When TeSO5 (P-1) is calculated with HSE06, the calculated E_g (direct) is 5.03 eV, the bandgap calculated with spin–orbit coupling (SOC) is 4.74 eV and the calculated minimum vertical band gap in the presence of SOC is 4.77 eV.
When SrHfTe3 (C2/m) is calculated with HSE06, the calculated E_g (direct) is 1.82 eV, the bandgap calculated with spin–orbit coupling (SOC) is 1.01 eV and the calculated minimum vertical band gap in the presence of SOC is 1.64 eV.
We ran HSE06 on KCd2Zn2As2P (R-3m) and found that its calculated E_g (direct) is 0.91 eV and its bandgap calculated with spin–orbit coupling (SOC) is 0.85 eV.
When FeC6N6H4 (P21/c) is calculated with HSE06, the calculated E_g (direct) is 6.17 eV and the bandgap calculated with spin–orbit coupling (SOC) is 6.14 eV.
When Rb3As (P63/mmc) is calculated with HSE06, the calculated E_g (direct) is 0.56 eV, the bandgap calculated with spin–orbit coupling (SOC) is 0.39 eV and the calculated minimum vertical band gap in the presence of SOC is 0.54 eV.
When BaGe4O9 (P321) is calculated with HSE06, the calculated E_g (direct) is 5.20 eV and the bandgap calculated with spin–orbit coupling (SOC) is 5.20 eV.
When ScIn2I5 (Cm) is calculated with r2SCAN+rVV10, the calculated E_g (direct) is 2.10 eV and the bandgap calculated with spin–orbit coupling (SOC) is 1.81 eV.
When Cs2N2S (C2/c) is calculated with HSE06, the calculated E_g (direct) is 2.29 eV and the bandgap calculated with spin–orbit coupling (SOC) is 2.11 eV.
We ran HSE06 on K5LiBr6 (C2/m) and found that its calculated E_g (direct) is 5.58 eV, its bandgap calculated with spin–orbit coupling (SOC) is 5.42 eV and its calculated minimum vertical band gap in the presence of SOC is 5.42 eV.
When BaAgCuF6 (P312) is calculated with HSE06, the calculated E_g (direct) is 1.46 eV.
When AuNbS2 (P-6m2) is calculated with HSE06, the calculated E_g (direct) is 1.23 eV and the bandgap calculated with spin–orbit coupling (SOC) is 0.00 eV.
We ran HSE06 on SrCaCdBr6 (P-31c) and found that its calculated E_g (direct) is 4.69 eV and its bandgap calculated with spin–orbit coupling (SOC) is 4.59 eV.